Calculated properties

rev-vdW-DF2 predicts that the sublimation 1/2 Pb2(hmds)2(OiPr)2(s) → PbC9H25NOSi2(g) (molecular crystal, space group P-1, 1 formula unit per primitive cell) (remark: this method missed its lab check on differences between like compounds; this functional's sublimation energies depend on the pseudopotentials) has an energy of sublimation in the static-lattice approximation of 152.7 kJ mol⁻¹ and an enthalpy of sublimation at 298 K of 149.2 kJ mol⁻¹.
harmonic transition-state theory on r²SCAN+rVV10//rev-vdW-DF2 gives the dissociation of adsorbed CHCNH into adsorbed CHCN and H on the Co/Si-terminated CoSi2(110) surface (remark: the same calculation in rev-vdW-DF2 missed its lab check on barriers) a base-10 logarithm of the forward reaction rate constant in s⁻¹ at 200 °C of 5.2, a base-10 logarithm of the forward reaction rate constant in s⁻¹ at 300 °C of 6.6, a base-10 logarithm of the forward reaction rate constant in s⁻¹ at 400 °C of 7.6 and a base-10 logarithm of the per-site reverse rate constant in s⁻¹ at 300 °C and unit coverages of 3.6.
RPBE on rescaled r²SCAN geometries predicts that a free-standing 1.49 nm thick (110) film of Al2Au (Fm-3m, cubic) (7 atomic layers, 300 K, current along [001]) (remark: not checked against measurements) has a width-normalised ballistic conductance for a chemical potential shift of -0.2 eV of 13.5 G₀/nm, a width-normalised ballistic conductance for a chemical potential shift of -0.1 eV of 12.9 G₀/nm, a width-normalised ballistic conductance for a chemical potential shift of +0.1 eV of 10.9 G₀/nm and a width-normalised ballistic conductance for a chemical potential shift of +0.2 eV of 9.59 G₀/nm.
r²SCAN + T-matrix and Boltzmann transport predicts that a Sr(Zn) center in GaInO4Zn (R3m, rhombohedral) (ordered model, neutral, 1e20 defects/cm³) (remark: this method missed its lab check; the real, disordered material conducts heat much less well) has a defect contribution to the mean phonon scattering rate at 0.5 THz of 0.22 ns⁻¹, a defect contribution to the mean phonon scattering rate at 1 THz of 5.4 ns⁻¹, a defect contribution to the mean phonon scattering rate at 1.5 THz of 84 ns⁻¹, a defect contribution to the mean phonon scattering rate at 2 THz of 190 ns⁻¹, a defect contribution to the mean phonon scattering rate at 3 THz of 68 ns⁻¹ and a defect contribution to the mean phonon scattering rate at 4 THz of 44 ns⁻¹.
PBEsol predicts that the band of the rock of CH3 bonded to C (mixed with the twist of CH2 bonded to C and Zn; the higher in wavenumber of 2 such; one mode per cell) at the reacting site after the step O-SiMe3* + ZnEt2 → O-ZnEt* + SiMe3Et (earlier: SiMe3(NMe2) binds at O-H and loses NMe2 as HNMe2) on hydroxylated α-Al2O3(0001) surface with 15.3 bridging OH groups per nm² (1.4 nm² cell) (remark: not checked against measurements; another conformer than in r2SCAN+rVV10; the product may have lower forms) has an infrared intensity per cell for polarization perpendicular to the surface of 0.0 km/mol.
ωB97M-V//r²SCAN+rVV10 gives the ligand transfer F* + Ga(CH3)3 → CH3* + GaF(CH3)2, which hands CH3 to a top Al atom (originally bonded to 4 F and 2 O) on amorphous AlOF model (1.39 nm² cell) (remark: not checked against measurements; one site of one small amorphous model; the ligand ends on another atom; the starting site has a lower form) an energy change from the most tightly bound state found to the separated products of 2.51 eV.
r2SCAN predicts that Cl at a vacancy of Al near Al on Sc's site in AlSc (Pm-3m, cubic) (remark: not checked against measurements; may depend on the cell's size) has an E_f − E_f(Cl_Sc) of -0.22 eV.
r2SCAN predicts that a Ru(i) center in Ti (P63/mmc, hexagonal) has a magnetic moment on the Ru atom of 0 μB, a V_rel of 15.2 Å3 and a closest Ru-Ti contact of 2.31 Å.
RPBE//rev-vdW-DF2 gives SiH3SiH2 on Ru(0001) with 5.9 preadsorbed Cl atoms per nm² (1.02 nm² cell) (remark: the same calculation in rev-vdW-DF2 missed its lab check on clean surfaces; an adsorbate has partly split; an adsorbed state may be short-lived) a ΔΔE_ads vs. clean surface (positive = weaker binding) of 1.99 eV.
r²SCAN ΔSCF gives an O atom (neighbours Zn at 1.93 Å (which has 4 O), Ga at 2.01 Å (5 O), Ga at 2.09 Å (5 O), In at 2.16 Å (5 O); 2.53 Å from the defect) at an O vacancy holding one H (charge +1; as H on metal; the missing O was bonded to 2 In, 1 Ga and 1 Zn; nearest metals Ga at 2.1 Å, In at 2.2 Å, Zn at 2.3 Å, In at 2.9 Å and Ga at 3.5 Å) in amorphous In-Ga-Zn oxide (In:Ga:Zn = 2:3:1) (remark: not checked against measurements; a learned potential made the glass; without the cell's charged background, about 0.2 eV higher per unit of positive charge) an O 1s binding energy relative to the average for oxygen in the defect-free film of 0.29 eV.
HSE06 on r²SCAN geometries predicts that Mn on Ge's site at the perfect screw dislocation in Ge (Fd-3m, cubic) (Burgers vector 1/2⟨110⟩, line along ⟨110⟩, core structure: glide set, reconstructed with a double period, one defect per 16.1 Å of line) (remark: not checked against measurements; an electronic state is unsure) has a ground-state charge of the core-segregated defect, Fermi level 48% of the gap above the valence band edge of -1 e, an equilibrium charge state q in the bulk for E_F = E_VBM + 48% of E_g of -2 e, a charge transition level ε(0/-1) at the dislocation core, relative to the bulk VBM of 0.23 eV, a +1/0 charge-state transition energy in the bulk crystal, away from the dislocation, referenced to the bulk valence band edge of 0.00 eV, a 0/-1 charge-state transition energy in the bulk crystal, away from the dislocation, referenced to the bulk valence band edge of 0.16 eV and a -1/-2 charge-state transition energy in the bulk crystal, away from the dislocation, referenced to the bulk valence band edge of 0.33 eV.
LAK on r²SCAN geometries gives an O atom (bonded to 3 In; 3.45 Å from the defect) at interstitial H (charge +1; as a hydroxyl; nearest metals Zn at 2.6 Å, In at 2.7 Å, In at 3.0 Å, In at 3.0 Å and In at 3.0 Å) in amorphous oxide with a metal composition of In:Ga:Zn = 2:1:1 (remark: such values missed their lab check; a learned potential made the glass; includes a lasting rearrangement of the glass) a nuclear quadrupole coupling constant C_Q of ¹⁷O of 4.47 MHz.
r²SCAN+rVV10 with PBEsol's Born charges and ε∞ gives Bi/Sc co-doped BaTiO3 perovskite (1 Bi replacing Ba and 1 Sc replacing Ti per 8 f.u.) (one quasi-random cell, stress-free, space group R3m, pseudocubic axes a ≤ b ≤ c, single domain at 0 K and fixed strain) (remark: this method missed its lab check; the cell is polar, so this may be a frozen ferroelectric's response) an average total (electronic + ionic) dielectric constant of 42.2, an ε_a(0) of 42.2, a zero-frequency dielectric constant for E ∥ b of 42.2 and a static relative permittivity along the c axis of 42.2.
PBEsol gives a single Ni adatom on Cu(100) under 1.5% of biaxial compression (remark: the same calculation in r2SCAN+rVV10 missed its lab check on metal adatoms) an energy change on adsorbing an isolated atom on the surface (negative if bound) of -4.077 eV.
r2SCAN predicts that Mo substituting for Al at the (211) twin boundary in θ-CuAl2 (one solute atom per 0.74 nm²) (remark: not checked against measurements) has a Rice-Wang change in work of separation per solute atom, solute left in its as-cleaved position (negative if embrittling) of 1.78 eV, a W_sep(segregated) − W_sep(clean), as-cleaved solute position of 0.39 J/m^2 and an E(solute at its as-cleaved free-surface site) − E(solute substituted in bulk CuAl2) of 0.90 eV.
r²SCAN with semicore states predicts that an O atom (bonded to 1 In and 3 Zn at 1.98 to 2.28 Å) in amorphous In-Zn oxide (In:Zn = 1:3) (defect-free, quenched sample 6) (remark: such values missed their lab check; a learned potential made the glass) has a nuclear quadrupole coupling constant C_Q of ¹⁷O of 2.25 MHz.